We ran RPBE on B3 ZnO (at 15 GPa) and found that its calculated band gap is 0.8 eV. Experimentally, ZnO (zinc blende, F-43m) at ambient pressure has a band gap of 3.27 eV.